compound & symmetry & theory & result \\
\hline
CaLaAgF$_{6}$ & #143 & DFT (r2SCAN) & r2SCAN gap without the coupling 4.00 eV \\
Li$_{4}$GaRh$_{3}$O$_{8}$ & #166 & DFT (r2SCAN) & electrons per atom (filled shells, O 2p) 5.0; band centre from the valence band top (filled shells, O 2p) -4.39 eV \\